Computed values

InAl3P4 (P-43m), F on P's site, an ordered alloy by DD-RSH-CAM => nearest-neighbor F-Al distance (charge state +2) 1.91 angstrom, off-centre displacement of the F atom at charge +2 0.85 angstrom, nearest-neighbor F-Al distance (charge state 0) 1.87 angstrom, off-centre displacement of the F atom at charge 0 1.25 angstrom